{"compound": "CoSi", "space_group": "P63/mmc", "method": "LAK", "remark": "doubtful: it includes the strain energy of another functional's geometry", "relative energy E_rel (reference: P213 structure) [meV/atom]": 318.4}
{"compound": "PtAl", "space_group": "C2/m", "method": "optB86b-vdW", "remark": "doubtful: it includes the strain energy of another functional's geometry", "relative energy E_rel (reference: P213 structure) [meV/atom]": 66.04}
{"compound": "PdIn", "space_group": "P6/mmm", "method": "CHGNet 0.3.0 (machine-learned potential)", "relative energy E_rel (reference: P213 structure) [meV/atom]": 15.44}